compound, space group, case, theory, density of electronic states g(E) within roughly 0.2 eV on either side of the Fermi level [states/eV per atom]
Ta5W4Ru, -, "(110) film, about 9 Å thick, with Ni for the outermost Ru", r²SCAN, 0.768
ordered ScTe0.5Se0.5(11-20) surface, P-6m2, 9.7 Å film, v2-sregTM, 0.788
MoCoNi2Si5(010) surface, Imm2, 5.7 Å film, r²SCAN, 0.371
IrGa2O6, -, "thin film exposing the (010) face, about 10 Å thick (on the ordered crystal's own axes)", GGA-PBEsol, 0.546